formula; case; method; remark; result
Ni substituting for Al at the asymmetric 52.2° grain boundary (3 -4 0)/(2 -11 10) (Σ75) in CsCl-type NiAl; lowest arrangement found, 3.25 antisite atoms per nm²; PBEsol + Landauer transport; "the same calculation in r2SCAN missed its lab check on pure metals' clean boundaries; includes any change in the boundary's own structure; may depend on the cell's size; may not be converged"; solute contribution to the specific grain boundary resistance 0.028 fΩ m²
Si-decorated (10-12)[1-210] symmetric tilt grain boundary in hcp Ru; substituting for Ru, 1.46 solute atoms per nm²; PBEsol + Landauer transport; "the same calculation in r2SCAN missed its lab check on pure metals' clean boundaries; may not be converged"; "solute contribution to the specific grain boundary resistance 0.005 fΩ m²; resistance-area product 0.550 fΩ m²; mean electron reflection probability 48.8 %; Landauer conductance per unit area 0.8878 ×10¹⁵ S/m²"
aluminum at a Σ7 (321)[-111] symmetrical tilt grain boundary in body-centered cubic molybdenum; substituting for Mo, 1.08 solute atoms per nm²; LAK + Landauer transport; "the same calculation in r2SCAN missed its lab check on pure metals' clean boundaries; may not be converged"; "solute contribution to the specific grain boundary resistance 0.115 fΩ m²; resistance-area product 0.917 fΩ m²; mean electron reflection probability 51.2 %; Landauer conductance per unit area 0.5587 ×10¹⁵ S/m²"
Cl at the grain boundary of a Σ3 (112)[1-10] symmetric tilt bicrystal of fcc Cu; substituting for Cu, 1.6 solute atoms per nm²; PBEsol + Landauer transport; "the same calculation in r2SCAN missed its lab check on pure metals' clean boundaries; may not be converged"; "solute contribution to the specific grain boundary resistance 0.243 fΩ m²; resistance-area product 0.347 fΩ m²; mean electron reflection probability 28.1 %; Landauer conductance per unit area 0.8100 ×10¹⁵ S/m²"